First-principles data

With r2SCAN molecular dynamics, we obtain for the recoil ejection of HfCl from the surface of reconstructed clean m-HfO2(001) surface, subsequently with O exchanged for 2 Cl (5.7 per nm²) (kick away from the surface along its normal, on HfCl as a whole, 2 Hf-O and 3 Hf-Cl anchoring bonds, Hf 2.26 Å below the topmost atom, 1.06 nm² cell, 0 K) (remark: not checked against measurements) an outward translational energy of desorbed HfCl2O (estimated, 10.79 eV recoil) of 0.08 eV, an outward translational energy of desorbed HfCl2O (estimated, 11.57 eV recoil) of 0.60 eV, an outward translational energy of desorbed HfCl2O (estimated, 12.98 eV recoil) of 1.48 eV, an outward translational energy of desorbed HfCl2O (estimated, 16.76 eV recoil) of 4.27 eV and an outward translational energy of desorbed HfCl2O (estimated, 24.96 eV recoil) of 8.68 eV.